r²SCAN ΔSCF on r²SCAN+rVV10 geometries predicts that an N atom (in a molecule with no bond to the surface; bonded to C and W; one of 2 alike) of intact adsorbed W(NtBu)2(NMe2)2 on (101) surface of α-cristobalite SiO₂ bearing 2.4 trimethylsiloxy and 2.4 OH groups per square nanometer (at a coverage of 0.61/nm²) (remark: its lab check passed, but had no case like this; one of several forms of this termination) has a N 1s BE (vs. E_vac of the adsorbate-free surface, one-point calibration to experiment) of 401.30 eV.

r²SCAN ΔSCF on r²SCAN+rVV10 geometries gives a surface N atom (bonded to 2 Si, and to Al of the adsorbate; level with the adsorbate-free surface's top heavy atom; one of 2 alike) beside reacted AlMe3 (split into CH3Al (on N) and 2 × CH3 (on Si)) on pristine (10-10) facet of β-phase Si₃N₄ (at a coverage of 0.76/nm²) (remark: its lab check passed, but had no case like this; other products may be lower) a N 1s BE (vs. E_vac of the adsorbate-free surface, one-point calibration to experiment) of 402.54 eV, an EB(N 1s) − EB(substrate N 1s) of -0.97 eV, a N 1s CLS in the initial-state approximation, relative to the substrate peak of -1.07 eV and a core-hole screening contribution to the N 1s BE shift relative to the substrate signal of 0.10 eV.

r²SCAN ΔSCF on r²SCAN+rVV10 geometries gives a surface N atom (bonded to 4 Ta, and to Zn of the adsorbate; 0.2 Å above the adsorbate-free surface's top heavy atom) beside intact adsorbed ZnEt2 on clean (100) facet of the cubic polymorph of TaN (distorted structure) (at a coverage of 0.65/nm²) (remark: its lab check passed, but had no case like this; the thin slab distorts; the surface is metastable, as it has a lower form; the slab is probably too thin, so it may be 0.4 eV off) a N 1s BE (vs. EF, one-point calibration to experiment) of 397.72 eV, an EB(N 1s) − EB(substrate N 1s) of -0.70 eV, a N 1s CLS in the initial-state approximation, relative to the substrate peak of -0.63 eV and a core-hole screening contribution to the N 1s BE shift relative to the substrate signal of -0.07 eV.

RPBE ΔSCF on r²SCAN+rVV10 geometries gives a surface N atom (bonded to H and 3 Ti, and to Hf of the adsorbate; donating an H bond to I; 0.1 Å above the adsorbate-free surface's top heavy atom; one of 3 alike) beside intact adsorbed HfI4 on (111) surface of TiN with a full NH overlayer where the next nitrogen layer would lie (at a coverage of 1.08/nm²) (remark: its lab check passed, but had no case like this; an idealized termination) a N 1s BE (vs. EF, one-point calibration to experiment) of 396.84 eV and an EB(N 1s) − EB(substrate N 1s) of -0.38 eV.

PBEsol ΔSCF on r²SCAN+rVV10 geometries gives an N atom (in a molecule with no bond to the surface; bonded to 2 C and Si) of intact adsorbed SiMe3(NEt2) on Ru(0001), with a full layer of H in fcc hollows (coverage 0.99 per nm²) (remark: its lab check passed, but had no case like this; at best metastable, as a reacted form is lower; the hole is probably overscreened in this small cell) a N 1s BE (vs. EF, one-point calibration to experiment) of 397.76 eV.

r²SCAN ΔSCF on r²SCAN+rVV10 geometries predicts that an N atom (bonded to 2 C and Si, and to Cu of the surface; one of 2 alike) of intact adsorbed SiMe(NMe2)3 on clean Cu(111) surface (at a coverage of 1.14/nm²) (remark: its lab check passed, but had no case like this; the hole is probably overscreened in this small cell) has a N 1s BE (vs. EF, one-point calibration to experiment) of 399.37 eV.

r²SCAN ΔSCF predicts that an N atom (bonded to 5 Ti at 2.05 to 2.10 Å; 2.2 Å from the defect's centre; 4.2 Å into the electrode from the electrode's outer plane) at a Ti vacancy (4.2 Å into the electrode from the electrode's outer plane) in a stack of m-HfO₂(010) with TiN(001) top and bottom electrodes and 3.7 additional O atoms per nm² (remark: atoms' shifts narrowly missed their lab check; one small model of the interface) has a Fermi-level-referenced N 1s binding energy (calibrated with one measured line) of 396.56 eV and a N 1s XPS chemical shift from the mean line of the electrode interior in the defect-free stack of -0.60 eV.

r²SCAN ΔSCF on r²SCAN+rVV10 geometries predicts that a surface N atom (bonded to 3 Al, and to Al of the adsorbate; 1.7 Å below the adsorbate-free surface's top heavy atom) beside the adsorbed product of the step N-AlMe2* + N2H4 → N-AlMe(NHNH2)* + CH4 (earlier: AlMe3 monomer binds at N-H and loses Me as CH4) on (10-10)-oriented AlN whose outermost Al atoms each carry one NH₂ and whose outermost N atoms each carry one H (at a coverage of 1.08/nm²) (remark: its lab check passed, but had no case like this; the product may have lower forms) has a N 1s BE (vs. E_vac of the adsorbate-free surface, one-point calibration to experiment) of 400.93 eV, an EB(N 1s) − EB(substrate N 1s) of 0.06 eV, a N 1s CLS in the initial-state approximation, relative to the substrate peak of -0.02 eV and a core-hole screening contribution to the N 1s BE shift relative to the substrate signal of 0.08 eV.

r²SCAN ΔSCF on r²SCAN+rVV10 geometries predicts that a surface N atom (bonded to H and Si, and to In of the adsorbate; level with the adsorbate-free surface's top heavy atom) beside the adsorbed product of the step N-H* + InMe3 → N-InMe2* + CH4 on NH₂- and H-passivated Si(100)-2×1 (one of each per dimer, NH₂ lining one side of the row and H the other) (at a coverage of 0.85/nm²) (remark: its lab check passed, but had no case like this; the product may have lower forms) has a N 1s BE (vs. E_vac of the adsorbate-free surface, one-point calibration to experiment) of 400.74 eV.

r²SCAN ΔSCF on r²SCAN+rVV10 geometries predicts that an N atom (in a molecule with no bond to the surface; bonded to 2 C and Si; accepting an H bond from O) of intact adsorbed trimethyl(pyrrolidino)silane on hydroxylated α-Al2O3(0001), with 15.3 bridging OH per nm² (coverage 0.73 per nm²) (remark: its lab check passed, but had no case like this) has a N 1s BE (vs. E_vac of the adsorbate-free surface, one-point calibration to experiment) of 402.78 eV.

r²SCAN ΔSCF on r²SCAN+rVV10 geometries gives a surface N atom (bonded to 3 Ga, and to Si of the adsorbate; level with the adsorbate-free surface's top heavy atom) beside reacted SiH4 (split into SiH3 (on N) and H (on Ga)) on clean GaN(10-10) (at a coverage of 1.01/nm²) (remark: its lab check passed, but had no case like this; other products may be lower) a N 1s BE (vs. E_vac of the adsorbate-free surface, one-point calibration to experiment) of 402.41 eV, an EB(N 1s) − EB(substrate N 1s) of 0.62 eV, a N 1s CLS in the initial-state approximation, relative to the substrate peak of 0.19 eV and a core-hole screening contribution to the N 1s BE shift relative to the substrate signal of 0.43 eV.

r²SCAN ΔSCF on r²SCAN+rVV10 geometries gives an N atom (bonded to 2 C and Hf) of intact adsorbed Hf(NEtMe)4 on NiSi(010) (clean surface, Pnma indexing, b = shortest axis) (at a coverage of 0.44/nm²) (remark: its lab check passed, but had no case like this; the thin slab distorts; the surface is metastable, as it has a lower form; a charge-transfer final state, so the main line may lie higher) a N 1s BE (vs. EF, one-point calibration to experiment) of 398.62 eV.

PBEsol ΔSCF on r²SCAN+rVV10 geometries gives an N atom (bonded to 2 C and Ta, and to Zr of the surface; one of 2 alike) of intact adsorbed Ta(NMe2)5 on clean m-ZrO₂(-111) (at a coverage of 0.75/nm²) (remark: its lab check passed, but had no case like this; partly dissociated, with a bond stretched by over 18%) a N 1s BE (vs. E_vac of the adsorbate-free surface, one-point calibration to experiment) of 402.80 eV.

HSE06 ΔSCF on r²SCAN+rVV10 geometries predicts that an N atom (in C9H17N2Zr; bonded to 2 C and Zr, and to Hf of the surface) of the adsorbed product of the step O-H* + ZrCp(NMe2)3 → O-Zr(C5H5)(NMe2)2* + HNMe2 on amorphous HfO₂ surface with OH at an areal density of 6.7 nm⁻² (at a coverage of 0.84/nm²) (remark: its lab check passed, but had no case like this; one small patch, and a learned potential made the glass; the product may have lower forms) has a N 1s BE (vs. E_vac of the adsorbate-free surface, one-point calibration to experiment) of 402.39 eV.

RPBE ΔSCF on r²SCAN+rVV10 geometries predicts that an N atom (bonded to C and Mo, and to Mo of the surface; one of 2 alike) of intact adsorbed Mo(NtBu)2(NMe2)2 on clean Mo(110) surface (at a coverage of 0.65/nm²) (remark: its lab check passed, but had no case like this; at best metastable, as a reacted form is lower) has a N 1s BE (vs. EF, one-point calibration to experiment) of 396.83 eV.